DFT results

compound	space group	case	functional	remark	result
Y3Al5O12 garnet	-	Ni_i	DD-RSH-CAM	a lower state may be missing; this method missed its lab check on levels	zero phonon line (hole capture at charge +1) 5.61 eV; relaxation energy (hole capture at charge +1) 2.20 eV; mean phonon energy (hole capture at charge +1) 54 meV; classical barrier to nonradiative capture (hole capture at charge +1) 1.32 eV; emission peak if radiative (hole capture at charge +1) 3.41 eV; emission width at 300 K (hole capture at charge +1) 0.92 eV
zinc-blende cadmium monosulfide	F-43m	Pd_Cd	r2SCAN with HSE06 band edges	-	zero phonon line (electron capture at charge +1) 1.40 eV; relaxation energy (electron capture at charge +1) 0.33 eV; mean phonon energy (electron capture at charge +1) 28 meV; lower bound on the Huang Rhys factor (electron capture at charge +1) 12.1; classical barrier to nonradiative capture (electron capture at charge +1) 0.85 eV; emission width at 300 K (electron capture at charge +1) 0.32 eV
zinc-blende gallium monophosphide	F-43m	Ir_Ga	r2SCAN with HSE06 band edges	-	zero phonon line (hole capture at charge -1) 1.36 eV; relaxation energy (hole capture at charge -1) 0.14 eV; mean phonon energy (hole capture at charge -1) 32 meV; lower bound on the Huang Rhys factor (hole capture at charge -1) 4.6; classical barrier to nonradiative capture (hole capture at charge -1) 2.53 eV; emission width at 300 K (hole capture at charge -1) 0.22 eV
cubic La2O3	Ia-3	Al on La's site, on the 24d site with 6 O neighbours at a mean 2.45 Å	r2SCAN with HSE06 band edges	the carriers may be the host's own; a charge may not be stable	zero phonon line (electron capture at charge +2) 3.61 eV; relaxation energy (electron capture at charge +2) 2.97 eV; classical barrier to nonradiative capture (electron capture at charge +2) 0.03 eV